Computed values

[transition-state theory on r2SCAN+rVV10 (no better than guessing on published processes)] bare W(110) against SiOCH (modelled by methylated amorphous SiO₂ with 2.8 Si-CH₃ and 1.4 OH per nm²), initial uptake of pentakis(dimethylamido)tantalum after the inhibitor acetic acid (100 Pa; a layer with a one-molecule gap in each cell wherever it stays, which leaves SiOCH with none), precursor at 10 Pa (remark: this method missed its lab check on sticking probabilities; first steps on ideal surfaces, not a film's selectivity; one patch of a glass that a learned potential made; the slab may have a lower form; this approach missed its lab check on selectivity; uptake on W(110) is rough): log10 of the uptake selectivity for W(110) over SiOCH (ratio of rates) at 150 °C = -84.1, log10 of the uptake selectivity for W(110) over SiOCH (ratio of rates) at 250 °C = -70.0, log10 of the uptake selectivity for W(110) over SiOCH (ratio of rates) at 350 °C = -60.3